Calculations on LaPd2Al4 (Pnma) with DFT-r2SCAN yield a minimum Pd–Al interatomic distance of 2.45 Å and a minimum La–Al interatomic distance of 3.28 Å.

Calculations on CoRh3As4 (Pm) with DFT-r2SCAN yield a minimum Rh–As interatomic distance of 2.37 Å and a minimum Co–As interatomic distance of 2.39 Å.

Calculations on Hf4IrGa3 (Pmm2) with DFT-r2SCAN yield a shortest Ga–Ga distance of 2.51 Å, a minimum Ir–Ga interatomic distance of 2.62 Å, a minimum Hf–Ir interatomic distance of 2.66 Å and a minimum Hf–Ga interatomic distance of 2.74 Å.

Calculations on CrBrCl (Cm) with r²SCAN+U+rVV10 yield a minimum Cr–Cl interatomic distance of 2.41 Å and a minimum Cr–Br interatomic distance of 2.53 Å.